First-principles data

r2SCAN+rVV10 predicts that Sc3Zn2Ga (space group P-3m1) (+1.6% biaxial strain in the (0001) plane) has an average DOS within approximately ±0.2 eV of the Fermi level of 0.685 states/eV per atom.
BEEF-vdW predicts that trigonal ZrPt₂S₂Te₄ (space group P3m1) (+0.75% biaxial strain in the (0001) plane) has an average DOS within approximately ±0.2 eV of the Fermi level of 0.428 states/eV per atom, an E_strained − E_unstrained of 0.846 meV atom⁻¹ and an average of the two in-plane principal stresses (tension taken as positive) of 0.505 GPa.
PBEsol+SOC predicts that tetragonal Au₂TiAl (space group P4/mmm) has an average DOS within approximately ±0.2 eV of the Fermi level of 0.650 states/eV per atom, a maximum spin magnetic moment on a single atom of 0.677 μB and a maximum magnitude of the site-projected orbital moment of 0.014 μB.
In experiments on Fe (Im-3m), the shear modulus is 81.4 GPa (polycrystal, 293 K, soft). In experiments on Fe (α, bcc, Im-3m), the Young's modulus is 207 GPa (298 K). DFT-LDA gives Fe (space group Fm-3m) (remark: doubtful) an average DOS within approximately ±0.2 eV of the Fermi level of 1.569 states/eV per atom, an average Fermi velocity of 3.885 10⁵ m/s, a G_Hill of 198.8 GPa, a modulus of elasticity (Hill average) of 500.0 GPa, a single-crystal elastic constant C11 of 505.2 GPa and a single-crystal elastic constant C12 of 263.3 GPa.
r2SCAN+SOC gives tetragonal CaPdRhP₂ (space group I4̄m2) (on the lattice of CaPdNiP2) an average DOS within approximately ±0.2 eV of the Fermi level of 0.451 states/eV per atom.
DFT (PBEsol) predicts that tetragonal TiNiSi₂ (space group P4/nmm) has an average DOS within approximately ±0.2 eV of the Fermi level of 0.709 states/eV per atom, a G_Hill of 99.99 GPa, a modulus of elasticity (Hill average) of 245.2 GPa, a single-crystal elastic constant C11 of 269.5 GPa, a single-crystal elastic constant C12 of 115.7 GPa and a single-crystal elastic constant C13 of 91.16 GPa.
Experimentally, unstrained FePd (CuAu type, P4/mmm) has an ordered moment of 2.9 μB (for Fe, ordered state). OFR2 predicts that FePd (space group I41/amd) (+1% biaxial strain in the (001) plane, other dimensions held) has an average DOS within approximately ±0.2 eV of the Fermi level of 0.946 states/eV per atom, an average Fermi velocity of 3.027 10⁵ m/s, a spin polarization ratio near the Fermi energy of -71.69 %, a maximum spin magnetic moment on a single atom of 3.013 μB, an E_strained − E_unstrained of 2.995 meV atom⁻¹ and an average of the two in-plane principal stresses (tension taken as positive) of 3.914 GPa.
HSE06 hybrid DFT predicts that SrLuZn2Si2 (space group P-3m1) has an average DOS within approximately ±0.2 eV of the Fermi level of 0.376 states/eV per atom.
optPBE-vdW gives monoclinic CoSn (space group P2₁/m) (on the lattice of AuSn) an average DOS within approximately ±0.2 eV of the Fermi level of 1.037 states/eV per atom, an average Fermi velocity of 2.892 10⁵ m/s, a spin polarization ratio near the Fermi energy of -47.23 % and a maximum spin magnetic moment on a single atom of 1.532 μB.
rVV10 gives GeSc2STe3 (space group R3m) (+1% biaxial strain in the (0001) plane) an average DOS within approximately ±0.2 eV of the Fermi level of 0.280 states/eV per atom, an E_strained − E_unstrained of 1.592 meV atom⁻¹ and an average of the two in-plane principal stresses (tension taken as positive) of 0.920 GPa.
r2SCAN+SOC gives PtCoO₂ delafossite (+1.5% biaxial strain in the (10-10) plane) (remark: doubtful: the average over energy may be far from the value at the Fermi level itself, and can even change the other way) an average DOS within approximately ±0.2 eV of the Fermi level of 0.131 states/eV per atom.
r2SCAN-L predicts that CuInTe2 (space group R3m) has an average DOS within approximately ±0.2 eV of the Fermi level of 0.112 states/eV per atom.
HSE12 gives tetragonal Zr₂AuZn (space group I4/mmm) an average DOS within approximately ±0.2 eV of the Fermi level of 0.807 states/eV per atom and an average Fermi velocity of 5.185 10⁵ m/s.
optPBE-vdW predicts that orthorhombic Sc₂GaP (space group Cmcm) (+0.5% biaxial strain in the (001) plane) has an average DOS within approximately ±0.2 eV of the Fermi level of 0.575 states/eV per atom, an E_strained − E_unstrained of 0.382 meV atom⁻¹ and an average of the two in-plane principal stresses (tension taken as positive) of 0.619 GPa.
AM05 gives tetragonal Ti₂ZnSn (space group P4/mmm) an average DOS within approximately ±0.2 eV of the Fermi level of 1.013 states/eV per atom and an average Fermi velocity of 2.636 10⁵ m/s.
HSE03 predicts that orthorhombic Zr₃Co (space group Cmcm) has an average DOS within approximately ±0.2 eV of the Fermi level of 1.041 states/eV per atom.